Simulation summary

When a free-standing (-111) film of 6 cation layers cut from monoclinic (P21/c) ZrO2 (with 2 H2O taken up on each face, doped with 1 La for Zr and 1 interstitial H per 44 Å² cell, dopants in the middle layers) is calculated with r2SCAN on r2SCAN+rVV10 geometries (remark: not checked against measurements), the doping reaction energy (reactants: H₂O and hexagonal La₂O₃, by-product: monoclinic ZrO₂) is 0.849 eV per La.